We ran HSE on BeMgCd2Te4 (space group Cm) (remark: doubtful: it includes the strain energy of another functional's geometry) and found that its energy of mixing from BeCd3Te4 and BeMg3Te4 in the Cm structure is 3.791 meV/atom.